Simulation summary

| compound | symmetry | case | method | remark | result |
|---|---|---|---|---|---|
| Nb5B6 | Cmmm, no. 65 | a < b setting | r2SCAN | not checked against measurements | ballistic-limit conductance per cross-sectional area, current crossing the (001) plane 0.567 ×10¹⁵ S/m²; ballistic-limit conductance per cross-sectional area, current crossing the (100) plane 0.626 ×10¹⁵ S/m²; ballistic-limit conductance per cross-sectional area, current crossing the (010) plane 0.583 ×10¹⁵ S/m²; ballistic-limit conductance per cross-sectional area, current crossing the (110) plane 0.627 ×10¹⁵ S/m²; ballistic-limit conductance per cross-sectional area, current crossing the (101) plane 0.584 ×10¹⁵ S/m²; ballistic-limit conductance per cross-sectional area, current crossing the (011) plane 0.567 ×10¹⁵ S/m² |
| PtMg3 | P6_3cm, no. 185 | r2SCAN-optimized geometry | PBEsol | - | ballistic-limit conductance per cross-sectional area, current crossing the (0001) plane 0.546 ×10¹⁵ S/m²; ballistic-limit conductance per cross-sectional area, current crossing the (10-10) plane 0.523 ×10¹⁵ S/m²; ballistic-limit conductance per cross-sectional area, current crossing the (11-20) plane 0.534 ×10¹⁵ S/m²; ballistic-limit conductance per cross-sectional area, current crossing the (10-11) plane 0.560 ×10¹⁵ S/m² |
| Cu4La5As4O4Cl2 | I4/mmm, no. 139 | r2SCAN-optimized geometry | HSE06 | - | ballistic-limit conductance per cross-sectional area, current crossing the (001) plane 0.000291 ×10¹⁵ S/m²; ballistic-limit conductance per cross-sectional area, current crossing the (100) plane 0.156 ×10¹⁵ S/m²; ballistic-limit conductance per cross-sectional area, current crossing the (110) plane 0.137 ×10¹⁵ S/m²; ballistic-limit conductance per cross-sectional area, current crossing the (101) plane 0.155 ×10¹⁵ S/m²; ballistic-limit conductance per cross-sectional area, current crossing the (111) plane 0.136 ×10¹⁵ S/m² |